cubic Mo₂₆Sb (molybdenum antimonide) [No. 229] by LDA -> volume 15.2 Å³ per atom
monoclinic Zr₂TaC₂ (zirconium tantalum carbide) [No. 15] by r²SCAN -> mass density 8.71 g cm⁻³, energy relative to competing phases 48 meV per atom, cohesive energy (E_coh) 7.73 eV per atom, electronic density of states at the Fermi level N(E_F) 0.32 per eV per atom
Ba4Zn3Si20 [Pm-3n], (210) surface by r²SCAN -> specific surface energy 0.94 J/m^2
triclinic Sm₃Sc(HO₂)(SeO₄)₄(OH)₃·4H₂O(1 1 0) surface [No. 1] by r²SCAN+rVV10 -> specific surface energy 0.49 J/m^2
monoclinic Ga₂Mo₃O₁₂ (gallium molybdenum oxide) [No. 14] by r²SCAN+U -> volume 15.6 Å³ per atom
orthorhombic NaAlZr₂N₄ (sodium aluminum zirconium nitride) [No. 63] by r²SCAN+rVV10 -> volume 12.8 Å³ per atom
rhombohedral GeSbTe₃ [No. 148] by r²SCAN+rVV10 -> shear modulus 15 GPa, Young's modulus E 37 GPa
α-Ag₃VO₄(1 1 2̄) surface by r²SCAN -> specific surface energy 0.52 J/m^2